Formula, Symmetry, Case, Functional, Result
SrCaMo2O8, "I-4m2, no. 119", "(110)-oriented surface, 2 O termination above SrMo, from the bulk band edges", r²SCAN, electron affinity χ 3.53 eV
Cr2IrB2, "Pnnm, no. 58", "(221)-oriented surface, Cr2B2 termination above Ir", r²SCAN, site-projected magnetic moment of the outermost Cr atoms 2.81 Bohr magnetons
BaIr2Si2, P21/c, "(100) surface, ending in Si over Ir", r²SCAN, scalar surface stress ½ Tr f (positive if tensile) 0.0 N/m
Sn2SiS4, "P2_1/c, no. 14", "(110)-oriented surface, Sn termination above S", r²SCAN+rVV10, surface energy σ 0.21 J/m^2